{"compound": "Fe6AlGaGe4", "space_group": "No. 71", "method": "HISS", "remark": "doubtful", "alloy formation enthalpy from the P6/mmm parent compounds Fe3GaGe2 and Fe3AlGe2 [meV per atom]": -0.092}